First-principles data

crystal, case, theory, remark, result
fcc Ir(111) with one adsorbed O atom per cell, 102 Å² surface cell, PBEsol + Boltzmann transport, the same calculation in r2SCAN missed its lab check, "1 - p (0 for a specular surface) 0.716; one surface's contribution to (ρ − ρ0)d in a thick film 4.21 μΩ cm nm; diffuse surface scattering cross section per defect 18.5 Å²; added resistivity × thickness versus the clean surface, scaled to one defect per nm² 1.09 μΩ cm nm"
"W (110), bare", "reaction HfI4 → HfI3* + I*, A = 1.13 nm², P = 10 Pa", transition-state theory on optB88-vdW//r2SCAN+rVV10, "r2SCAN+rVV10 missed its lab check on sticking probabilities; other bonds change too; the product can fall back, so it assumes a further step that takes 1 s", "log10 of the net rate per site in s⁻¹ at 150 °C, for this reaction in the absence of competing ones 0.4; log10 of the net rate per site in s⁻¹ at 250 °C, for this reaction in the absence of competing ones 0.3; log10 of the net rate per site in s⁻¹ at 350 °C, for this reaction in the absence of competing ones 0.3; log10 of the net rate per site in s⁻¹ at 450 °C, for this reaction in the absence of competing ones 0.3"
amorphous InGaZnO4 quenched at 270 K/ps, "In atom (bonded to 6 O at 2.15 to 2.33 Å), melt-quench model no. 1, without defects", r2SCAN, "such values missed their lab check, which had only other elements; a learned potential made the glass; the sign means little, as η is near 1", QCC C_Q for In-115 151 MHz; η (EFG) 0.97
bare (100) face of TiN, "pyrrole adsorbed, A = 1.16 nm², P = 10 Pa", transition-state theory on rev-vdW-DF2//r2SCAN+rVV10, not checked against measurements, "log10 of the equilibrium site occupancy (fraction of sites) by the intact molecule at 250 °C, neglecting reactions -6.3"